Simulation summary

BaSrPt2Ge6 (#38), -0.5% uniaxial strain along [001]
functional: r2SCAN+SOC
DOS near EF (about ±0.2 eV): 0.307 states/eV per atom
E_strained − E_unstrained: 0.176 meV atom⁻¹
uniaxial stress σ (positive in tension): -0.551 GPa